First-principles data

orthorhombic La2PdSi3 (Pmm2) (+3% biaxial (001) strain at constant perpendicular cell length) was studied in PBEsol (remark: without LO-TO splitting), where its highest phonon wavenumber at q = 0 (without LO–TO splitting) equals 377 cm^-1.

Within r²SCAN, hexagonal CaMoB4 (P6/mmm) (remark: doubtful: two programs disagree under PBEsol) is found to have a ρab (phonon-limited, 300 K) of 11.26 μΩ-cm, a phonon-limited resistivity along the c axis at 300 K of 44.59 μΩ-cm and an electron-phonon coupling strength λ of 0.391.

NiPtCu2 (C2/m) was studied in PBEsol+DMFT, where its maximum PM-phase persistent d-shell moment equals 0.390 Bohr magnetons, its largest unscreened (instantaneous) d-shell local moment equals 1.046 Bohr magnetons and its mass enhancement factor equals 2.065.

Within AM05, LaAlIn2O6 (R-3) is found to have an effective mass of electrons of 0.38 m_e.

Within PBEsol, orthorhombic Zn2Hg2SSeTe2 (Fmm2) is found to have a S-wave velocity of the polycrystalline material of 1.653 km/s and a Debye characteristic temperature from elastic data of 183.7 K.

monoclinic Sn2HfGeN4 (Cm) was studied in RS-DDH, where its calculated minimum vertical band gap equals 2.288 eV.

Within PET-OMat-S (machine-learned potential), orthorhombic BaAu2SnS4 (I222) (remark: without LO-TO splitting) is found to have a highest phonon wavenumber at q = 0 (without LO–TO splitting) of 321 cm^-1.

Within mBEEF, tetragonal MgSc2Pd3 (P4/mmm) ([110] axis strained uniaxially by +2.4%) (remark: doubtful) is found to have an electronic DOS in a window of about ±0.2 eV centered on the Fermi energy of 0.461 states/eV per atom.

Within HSE06, tetragonal PbGeTe4 (I422) is found to have a wavenumber of the lowest-lying optical phonon at the Brillouin zone centre (negative if imaginary) of -108.1 cm^-1.

Within HSE06, tetragonal ZnIn2SnN4 (I-4) (shear strain of +6.75% between the [100] and [001] directions) is found to have a calculated minimum vertical band gap of 0.667 eV, a total energy per atom referenced to zero strain of 20.63 meV per atom and a τ of 6.958 GPa.

purple plague (AuAl2) (Fm-3m) (-1% biaxial strain in the (111) plane) was studied in PET-OMat-S (machine-learned potential) (remark: without LO-TO splitting), where its highest phonon wavenumber at q = 0 (without LO–TO splitting) equals 245 cm^-1.

Sc3ZnC (Pm-3m) was studied in r²SCAN, where its V/N equals 18.2 Å³/atom.